First-principles data

Task: estimate the r²SCAN+rVV10//rev-vdW-DF2 result for Cu(Me-amd) adsorbed on Al/Cu-terminated θ-CuAl2(101) (Me-amd: N,N'-dimethylacetamidinate) (remark: the same calculation in rev-vdW-DF2 missed its lab check on binding energies).
Answer: G$_{ads}$ (harmonic), 10 Pa, 200 °C -3.89 eV, G$_{ads}$ (harmonic), 10 Pa, 300 °C -3.59 eV and G$_{ads}$ (harmonic), 10 Pa, 400 °C -3.28 eV

Task: estimate the optB88-vdW//rev-vdW-DF2 result for AlH2Cp adsorbed on Al-terminated NiAl(100) (remark: the same calculation in rev-vdW-DF2 missed its lab check on binding energies; an adsorbate's ring lies on the surface, and has nearly left its metal).
Answer: G$_{ads}$ (harmonic), 10 Pa, 200 °C -1.93 eV, G$_{ads}$ (harmonic), 10 Pa, 300 °C -1.61 eV and G$_{ads}$ (harmonic), 10 Pa, 400 °C -1.28 eV

Task: estimate the RPBE//rev-vdW-DF2 result for AlBrCl$_2$ at Al-terminated ZrAl$_3$(110) (D0₂₃ phase) (remark: the same calculation in rev-vdW-DF2 missed its lab check on binding energies).
Answer: G$_{ads}$ (harmonic), 10 Pa, 200 °C -0.07 eV, G$_{ads}$ (harmonic), 10 Pa, 300 °C 0.19 eV and G$_{ads}$ (harmonic), 10 Pa, 400 °C 0.45 eV

Q: What does optB88-vdW//rev-vdW-DF2 give for N$_2$ on the mixed aluminum/ruthenium-terminated RuAl (110) surface (remark: the same calculation in rev-vdW-DF2 missed its lab check on binding energies)?
A: The G$_{ads}$ (harmonic), 10 Pa, 200 °C is 0.19 eV, the G$_{ads}$ (harmonic), 10 Pa, 300 °C is 0.41 eV and the G$_{ads}$ (harmonic), 10 Pa, 400 °C is 0.62 eV.